DFT results

[r2SCANh] Chevrel-phase Mo₃MgSe₄ (space group #2), neutral Se-site vacancy: change in net spin moment caused by a single vacancy = 0.00 μ_B
[r²SCAN] monoclinic Sr₁₀As₂S₇ (space group #14), neutral S-site vacancy: change in net spin moment caused by a single vacancy = 0.00 μ_B
[r²SCAN] Li7BiSe2 (space group Ibam), neutral Se vacancy: change in net spin moment caused by a single vacancy = 0.00 μ_B
[r²SCAN] monoclinic CuPrS₂ (space group #14), neutral S-site vacancy (remark: 4f moments left out): change in net spin moment caused by a single vacancy = 0.00 μ_B
[r²SCAN] hexagonal BeSi₂C₃ (space group #194), neutral Si-site vacancy (remark: unsure): change in net spin moment caused by a single vacancy = 0.00 μ_B
[r2SCAN+rVV10] tetragonal GaCaN (space group #129), neutral N-site vacancy: change in net spin moment caused by a single vacancy = 0.00 μ_B
[r²SCAN] rhombohedral Ru₈Tl₇O₂₈ (space group #166), neutral O-site vacancy: change in net spin moment caused by a single vacancy = 0.08 μ_B
[r²SCAN] Ca3HfZn10 (space group Immm), neutral Hf vacancy: change in net spin moment caused by a single vacancy = 0.00 μ_B
[r²SCAN] orthorhombic VCu₂CsTe₄ (space group #28), neutral Cu-site vacancy: change in net spin moment caused by a single vacancy = 0.00 μ_B
[r²SCAN] Nb3Ge (space group P4/mmm), neutral Nb vacancy: change in net spin moment caused by a single vacancy = 0.00 μ_B
[r2SCAN+U] monoclinic IrNiLa₂O₆ (space group #14), neutral O-site vacancy: change in net spin moment caused by a single vacancy = 0.00 μ_B
[r²SCAN] orthorhombic Au₂CuTi₃ (space group #51), neutral Cu-site vacancy: change in net spin moment caused by a single vacancy = 0.45 μ_B